Simulation summary

formula & case & method & mean Ru–O bond length to the ligand's phenol group [angstrom] & average Ru–O(hydroxide) bond length [angstrom] & average ruthenium–water bond length [angstrom] & total number of HBs donated to the outer solvating waters & number of H-bonds accepted from outer-shell waters \\
\hline
Ru(C6H4O2)2(OH)(H2O)²⁻ ion in water solution & octahedral, doublet, ligand bound by 4 phenolic O; ligand, in any protonation state: catecholate & B3LYP-D4/C-PCM with 12 explicit outer waters & 2.056 & 2.002 & 2.136 & 2 & 10 \\